{"compound": "Pd8Ag2Bi", "space_group": "C2/m, no. 12", "method": "r2SCAN", "lightness (L*)": 82, "a* coordinate in CIELAB color space": 0.00, "CIE b*": 3, "C*_ab": 3}